{"formula": "RhI3 adsorbed on the Al/Rh-terminated RhAl(110) surface", "xc": "r2SCAN+rVV10//rev-vdW-DF2", "remark": "the same calculation in rev-vdW-DF2 missed its lab check; some starts fell apart, so it may be short-lived", "energy of adsorption (negative = exothermic) [eV]": -6.74, "formation energy referenced to solid Rh and gas-phase HI and H2 [eV]": -5.61}
{"formula": "OH-terminated amorphous TiO2 (4.1 OH nm⁻²)", "case": "reaction [C6H6N]* + Ru(tmm)(CO)3 → [C6H6N]Ru(tmm)(CO)2* + CO (Ru(tmm)(CO)3 = tricarbonyl(trimethylenemethane)ruthenium) at a full inhibitor layer of aniline (bound by aniline + OH* → C6H6N* + H2O; 2.7 per nm²), 1.46 nm² supercell", "xc": "HSE06-D3(BJ)//r2SCAN+rVV10", "remark": "not checked against measurements; one patch of a glass that a learned potential made", "final-state energy with products adsorbed, relative to reactants at infinite separation [eV]": -0.20}
{"formula": "V_O in a-Ga-Zn-O (Ga:Zn = 1:5)", "case": "simulation cell of 150 atoms, sample ID 3", "xc": "HSE06 (relaxed in HSE06)", "remark": "a learned potential made the glass; not checked against measurements; the RPA puts such levels lower in energy", "energy separation E_C − E_T for the +2/0 transition between the lowest-energy sites of the two charge states [eV]": 0.26}
{"formula": "bare Co(0001) substrate", "case": "ordered monolayer of the phosphonic acid C11H25O4P (R-PO(OH)2 → RPO3H* + ½ H2, R = 11-hydroxyundecyl), 3.81 molecules per square nanometre, with 1 in the computational cell", "xc": "rev-vdW-DF2", "remark": "this kind of calculation missed its lab check; such tilts were far too large", "tail-group tilt (from surface normal) [°]": 51}
{"formula": "Ru(CH2CHCHCH2)(CO)3(g) + 4 O2(g) → Ru(s) + 4 CO2(g) + 3 CO(g) + 3 H2(g)", "xc": "CCSD(T) with measured sublimation enthalpies", "ΔH_298K for the reaction [eV]": -15.76}
{"formula": "NiAl(110) with 4.3 F per nm² on its terrace", "case": "etch step *AlF2 + *F → AlF3(g) (the Al is an adatom, and takes F from the terrace), 0.92 nm² cell", "xc": "rev-vdW-DF2//r2SCAN+rVV10", "remark": "not checked against measurements", "ΔE_rxn including desorption of the products [eV]": 0.94, "surface reaction energy before product desorption [eV]": -0.73, "desorption energy (E_des) of the gas-phase product [eV]": 1.67, "ΔE_rxn with the product adsorbed in its lowest-energy form found [eV]": -0.98, "ΔE_des of the volatile product from its most stable adsorbed configuration located [eV]": 1.92}
{"formula": "aluminum", "sg": "Fm-3m", "case": "interstitial O paired with Cu substituting for Al, 108-site cell, d_pair = 3.33 Å, 2 host neighbors in common, CN(O–Al) = 4", "xc": "DFT-r2SCAN", "remark": "not checked against measurements; may not be converged with the k-mesh", "binding energy (positive for attraction) [eV]": 0.029}
{"formula": "amorphous Al2O3 with a surface OH density of 7.2 nm⁻²", "case": "Si atom (bonded to 3 Cl and Si, and to O of the surface) of intact adsorbed Si2Cl6, surface coverage 0.90 nm⁻²", "xc": "HSE06 ΔSCF on r2SCAN+rVV10 geometries", "remark": "its lab check passed, but had no case like this; one small patch, and a learned potential made the glass; the surface is metastable, as it has a lower form; a bond of the surface opens", "Si 2p3/2 XPS peak position on a binding-energy scale zeroed at the adsorbate-free surface's vacuum level and calibrated with one measured line [eV]": 108.03}